Calculated properties

- MoSn₂ [I4/mcm, no. 140]: PET-OMat-S (machine-learned potential) stiffness matrix element C44 56.83 GPa, ν (Hill average) 0.234, longitudinal wave velocity of the polycrystalline aggregate 4.951 km s⁻¹, transverse acoustic velocity vT in polycrystalline form 2.916 km s⁻¹, Debye characteristic temperature from elastic data 348.4 K
- CaGaH₅ [F4̄3m, no. 216]: TASK (remark: doubtful) direction-averaged hole mass mh (harmonic mean) 0.563 m₀
- MoCoRh₅Ga [Pmmm, no. 47]: HSE06 hybrid DFT calculated Eg 0.00 eV
- Ti₃CuAl₂ [P3m1, no. 156]: HSE06 hybrid DFT calculated Eg 0.00 eV